* alpha-stannous oxide [P4/nmm, #129], complex of an O-site vacancy and an O-site vacancy, charge +2, atom: O with 4 Sn at 2.17 to 2.36 Å, 2.5 Å from the defect: PBEsol ΔSCF on r2SCAN geometries (remark: such values missed their lab check) core-level O 1s binding-energy shift (relative to the perfect crystal) 0.45 eV
* aqueous-phase HF attack cleaving the Si–O linkage of a SiF₃-OB(OH)₂ cluster representing borosilicate glass, explicit solvation by 3 further H2O, 1 mol dm⁻³ etchant, by an associative mechanism: DLPNO-CCSD(T)/CBS//B3LYP-D4 plus ωB97M-V/SMD solvation (remark: this method missed its lab check) Gibbs energy of the reactant complex relative to the separated reactants (25 °C) 31.5 kJ/mol, Gibbs energy of the first transition state relative to the separated reactants (Si-F forms and H transfer, 25 °C) 38.8 kJ/mol, Gibbs energy of the first intermediate relative to the separated reactants (adduct, 25 °C) 2.6 kJ/mol, Gibbs energy of the second transition state relative to the separated reactants (Si-O forms and H transfer, 25 °C) 34.6 kJ/mol, Gibbs energy of the second intermediate relative to the separated reactants (adduct, 25 °C) 13.9 kJ/mol, Gibbs energy of the third intermediate relative to the separated reactants (adduct, 25 °C) -2.0 kJ/mol